Calculated properties

RbPd5Sb3 in Cmcm, No. 63 by phonons alone in r2SCAN, at 300 K -> electron mean free path λ at 300 K (r2SCAN) 5.8 nm
ordered Hf0.5Zr0.5Mo2 in F-43m, No. 216 by phonons alone in r2SCAN, at 300 K -> electron mean free path λ at 300 K (r2SCAN) 10.4 nm